DFT results

With MACE-MPA-0 (machine-learned potential), we obtain for CuSn4 [Ccce] a formation energy from the elements of 0.03 eV atom⁻¹.
With PET-MAD-S 1.6+D3(BJ) (machine-learned potential), we obtain for LaLiBr₄ [R3̄m] an atomic volume of 27.7 Å³ per atom.